{"compound": "monoclinic ZrO₂", "system": "As_O, O site with Zr coordination number 3 and average bond distance 2.09 Å, supercell moment 0 μB for charge +5, 1 μB for charge +4, metastable atomic arrangement for charge +4", "method": "r²SCAN", "remark": "it has rearranged away from the named sites; one charge is never the lowest (negative U); the host also self-traps holes; such energies were too low in their lab check", "optical ionization energy (vertical) for hole detrapping from charge +5 [eV]": 3.02}